Simulation summary

DFT-PBE predicts that C_N (next to 3 Ti and 3 Zr) in HfZrTiN₃ (No. 156) (1 of 12 replaced) has a density of states within about 0.4 eV of the Fermi level of 0.323 states/eV per atom.

DFT-PBEsol predicts that neutral Cᵢ in stannite-type copper iron tin selenide (cell size N_atoms = 32) has a density of states within about 0.4 eV of the Fermi level of 0.434 states/eV per atom, a spin polarisation near the Fermi level of 0.31 % and a largest spin moment on one atom of 2.927 μB.

DFT-PBEsol gives Hf₃ZrC₂N₂ (No. 25) a density of states within about 0.4 eV of the Fermi level of 0.207 states/eV per atom.

SCAN predicts that La₃Al₁₁ (No. 71) has a density of states within about 0.4 eV of the Fermi level of 0.351 states/eV per atom.

DFT-PBEsol predicts that Al_Co (6-fold site) in Hf₄Co₇Ge₆ (No. 229) (1 of 14 replaced) has a density of states within about 0.4 eV of the Fermi level of 0.547 states/eV per atom.

DFT-r2SCAN gives FeGa (No. 221) a density of states within about 0.4 eV of the Fermi level of 0.980 states/eV per atom, a spin polarisation near the Fermi level of -71.39 % and a largest spin moment on one atom of 2.400 μB.

DFT-r2SCAN gives Ag substituting for Ti (site 1 of 3) in TaTi3Si4 (Pmmm) (1 in 12) a density of states within about 0.4 eV of the Fermi level of 0.524 states/eV per atom.

DFT-PBEsol predicts that Zn_Al (next to 8 Al and 4 Ta) in TaNbAl₆ (No. 123) (16.7% Zn-doped) has a density of states within about 0.4 eV of the Fermi level of 0.303 states/eV per atom.

DFT-PBE predicts that Sb_Ge (site 1 of 4) in PbSi₄CGe₄ (No. 44) (25% Sb-doped) (remark: doubtful) has a density of states within about 0.4 eV of the Fermi level of 0.214 states/eV per atom.

DFT-r2SCAN predicts that In_Sn (8-fold site) in Ba₅Sn₃ (No. 69) (1 of 12 replaced) has a density of states within about 0.4 eV of the Fermi level of 0.553 states/eV per atom.

DFT-r2SCAN gives W₂NbCrN₄ (No. 156) a density of states within about 0.4 eV of the Fermi level of 0.467 states/eV per atom.

DFT-PBE gives CuTe₂ (copper ditelluride) (No. 205) a density of states within about 0.4 eV of the Fermi level of 0.616 states/eV per atom.

optB88-vdW predicts that neutral V_S in NbMoSSe₃ (No. 156) (cell size N_atoms = 24) (remark: doubtful: the average over energy may be far from the value at the Fermi level itself, and can even change the other way) has a density of states within about 0.4 eV of the Fermi level of 0.520 states/eV per atom.

DFT-PBEsol predicts that B_C in Si₂CGe (No. 160) (1 of 16 replaced) has a density of states within about 0.4 eV of the Fermi level of 0.211 states/eV per atom.

DFT (LDA) gives TaMoS₂Te₂ (No. 187) a density of states within about 0.4 eV of the Fermi level of 0.490 states/eV per atom.

vdW-DF2 predicts that Cl substituting for N in HfWN2 (P-6m2) (1 in 18) has a density of states within about 0.4 eV of the Fermi level of 0.404 states/eV per atom.

DFT-PBEsol gives C substituting for N (site 1 of 4) in Hf5ZrN6 (P2/m) (16.7% C) a density of states within about 0.4 eV of the Fermi level of 0.273 states/eV per atom.

DFT-PBE gives Sn_Si (10-fold site) in CoNiSi₄ (No. 166) (25% Sn-doped) a density of states within about 0.4 eV of the Fermi level of 0.267 states/eV per atom.

PW91 gives AlB2-type titanium diboride (No. 191) a density of states within about 0.4 eV of the Fermi level of 0.131 states/eV per atom.

r²SCAN+rVV10 predicts that ZrCo₆Si₆ (No. 191) (remark: doubtful: the average over energy may be far from the value at the Fermi level itself, and can even change the other way) has a density of states within about 0.4 eV of the Fermi level of 0.509 states/eV per atom.

DFT-r2SCAN predicts that TaReS₂Te₂ (No. 44) has a density of states within about 0.4 eV of the Fermi level of 0.449 states/eV per atom.

DFT-PBEsol predicts that neutral As_Ta in TaAsP (No. 12) (cell size N_atoms = 36) has a density of states within about 0.4 eV of the Fermi level of 0.242 states/eV per atom.

DFT-r2SCAN gives Nb_Hf in HfTiSi₄ (No. 22) (1 of 6 replaced) a density of states within about 0.4 eV of the Fermi level of 0.304 states/eV per atom.

SCAN predicts that ReMo3Sb2S4 (Pm) has a density of states within about 0.4 eV of the Fermi level of 0.296 states/eV per atom.

DFT-r2SCAN gives Ti₂GeSi₃ (No. 21) a density of states within about 0.4 eV of the Fermi level of 0.340 states/eV per atom.

DFT (LDA) predicts that LiLaCdP2 (Pmmm) has a density of states within about 0.4 eV of the Fermi level of 0.312 states/eV per atom.

DFT-PBE predicts that Ga_Si in tetragonal tungsten silicide (No. 139) (5.56% Ga-doped) (remark: doubtful) has a density of states within about 0.4 eV of the Fermi level of 0.169 states/eV per atom.

r²SCAN+rVV10 gives neutral V_Ti in rock-salt titanium(IV) carbide (cell size N_atoms = 32) a density of states within about 0.4 eV of the Fermi level of 0.227 states/eV per atom.

DFT-PBE gives Pb_Bi in BiRuO₃ (No. 161) (1 of 6 replaced) a density of states within about 0.4 eV of the Fermi level of 0.675 states/eV per atom.

LDA (VWN) gives NbMoSe₄ (No. 187) (remark: doubtful) a density of states within about 0.4 eV of the Fermi level of 0.398 states/eV per atom.

rSCAN predicts that Hf₃Ti₃Mo₂N₄ (No. 5) has a density of states within about 0.4 eV of the Fermi level of 0.548 states/eV per atom.

DFT-r2SCAN predicts that C15 ZrV₂ (No. 227) has a density of states within about 0.4 eV of the Fermi level of 1.803 states/eV per atom.